Simulation summary

r²SCAN gives LaFeF6 [Fm-3m] (-1.6% biaxial strain in the (110) plane) a net magnetization of 0.6 μB/atom. GGA-PBEsol gives Y3Pd2Ga [P4/mmm] a bulk modulus K of 87 GPa. DFT-LDA predicts that AgAsIn2S2 [I-4m2, no. 119] (pressurized to 1 GPa) has a minimum optical phonon frequency ω_min at the Γ point (imaginary modes negative) of 33.58 cm-1. DFT-LDA predicts that Hf2Sn [Cmmm, no. 65] (-1% (100) biaxial strain) has a N(E) within ~0.2 eV of EF of 0.623 states/eV per atom, a strain energy per atom of 1.804 meV/atom and an average in-plane normal stress (+ tensile, − compressive) of -1.484 GPa.